Computed values

Calculations on PbCd14Te16(001) surface (P-42m, #111) with r2SCAN+rVV10 yield a surface energy of 0.3 J/m².
With r2SCAN+U, we obtain for GeMoO4 (P2_1/c, #14) a largest atomic moment of 1.13 μB, a magnetisation of 0.00 T and a lead of parallel spins over the best other order of -5 meV per magnetic atom.
Calculations on Sc3GaO6 (R-3, #148) with DFT-r2SCAN yield a formation energy of -3.4 eV per atom.
Calculations on the (111) surface of LiRhZnSn (F-43m) with DFT-r2SCAN yield an adsorption energy of whole H2 in r2SCAN of -0.15 eV.
Calculations on MgPdTe2 (P4/mmm, #123) with DFT-HSE06 yield a computed band gap of 0.0 eV.
With DFT-r2SCAN, we obtain for CdSc4Hf(AsO4)6(010) surface (Cm, #8) an ionization potential of 7.9 eV.
With DFT-HSE06, we obtain for CdGa2SiP4 (Pmn2_1, #31) a computed least direct gap of 2.17 eV and a computed band gap with spin-orbit coupling of 2.16 eV.
Calculations on V5Mn4Fe2(112) surface (I4/mmm, #139) with DFT-r2SCAN yield a surface energy of 2.5 J/m².